Computed values

Within rVV10, PbGeSe2 in P4mm is found to have a heat of formation of -0.2 eV/atom.